{"compound": "AgCd2GaTe4", "space_group": "I-42m", "method": "DD-r2SCANH", "computed widest band gap in the vicinity of the Fermi level [eV]": 1.522, "computed energy separation between the highest filled and lowest empty states [eV]": 1.522}
{"compound": "HfPt2S3Se3", "space_group": "P3m1", "system": "Te substituting for Se (site 2 of 3), 1 in 12", "method": "r2SCAN+rVV10", "energy of substitution [eV]": 1.04}
{"compound": "LaAu2Zn2", "space_group": "I4/mmm", "method": "r2SCAN+SOC", "DOS near E_F (about ±0.4 eV) [states/eV per atom]": 0.528}
{"compound": "Li4Ba2SrCaBi4", "space_group": "C2/m", "method": "GGA-PBEsol", "aggregate shear-wave velocity V_S [km/s]": 2.034, "θ_D from the mean sound velocity [K]": 216.7}
{"compound": "GdHg", "space_group": "Pm-3m", "system": "(110) surface, 10.4 Å film", "method": "GGA-PBEsol", "nearest-neighbor distance averaged over all atoms [Å]": 3.151, "slab thickness d between the centres of the outermost atoms [Å]": 7.848, "minimum atomic pair distance r_min [Å]": 3.141}
{"compound": "BaRhPd2Ga4", "space_group": "R-3m", "system": "neutral native Ba interstitial, supercell of 32 atoms", "method": "r²SCAN", "DOS near E_F (about ±0.4 eV) [states/eV per atom]": 0.379}
{"compound": "HfNb3WC5", "space_group": "R3m", "system": "neutral Hf on the Nb site (site 1 of 3), supercell of 40 atoms", "method": "HISS", "DOS near E_F (about ±0.4 eV) [states/eV per atom]": 0.248}
{"compound": "InAl5P5Sb", "space_group": "Cm", "system": "neutral P-site vacancy (site 3 of 5), supercell of 36 atoms", "method": "HSE", "remark": "doubtful: the k-mesh, or the interpolation on it, may be too coarse", "net μ_spin per cell [μ_B]": 0.500, "largest atomic spin magnetic moment [μ_B]": 0.037}
{"compound": "Pd2Al", "space_group": "I4/mmm", "system": "(110) surface, 14.5 Å thin film", "method": "HSE", "DOS near E_F (about ±0.2 eV) [states/eV per atom]": 0.275}
{"compound": "Ag5Cu4", "space_group": "I4/mmm", "system": "(101) surface, 11.3 Å thin film", "method": "HSE", "remark": "doubtful: it includes the strain energy of another functional's geometry", "surface energy γ [J m⁻²]": 1.03}
{"compound": "CaPt2GaSi", "space_group": "P4/nmm", "system": "(100) surface, 4.1 Å thin film", "method": "rev-vdW-DF2", "remark": "doubtful: it includes the strain energy of another functional's geometry", "surface energy γ [J m⁻²]": 1.23}
{"compound": "AgCuAl3", "space_group": "I4mm", "method": "PBEsol+D3(BJ)", "DOS near E_F (about ±0.2 eV) [states/eV per atom]": 0.338}
{"compound": "Ga2AlAs2Sb", "space_group": "Imm2", "method": "GGA-PBEsol", "bulk modulus B [GPa]": 63}
{"compound": "LaNi4Cu", "space_group": "P-6m2", "system": "neutral native La interstitial, supercell of 36 atoms", "method": "r²SCAN", "greatest distance moved by any host atom [Å]": 0.640}
{"compound": "MoAlGe", "space_group": "Fmm2", "method": "r²SCAN", "a [Å]": 4.615, "unit-cell parameter b [Å]": 4.616, "c-axis length [Å]": 8.458, "ρ [g/cm^3]": 7.209, "nearest-neighbor distance averaged over all atoms [Å]": 2.678, "mean nearest-neighbour (NN) distance of aluminum for a coordination number of 10 [Å]": 2.738}
{"compound": "SrV3O7", "space_group": "Pmmn", "method": "PBEsol+DMFT", "largest lasting magnetic moment of any d shell in the paramagnetic regime [μ_B]": 1.016, "maximum instantaneous local moment of a d shell [μ_B]": 1.604}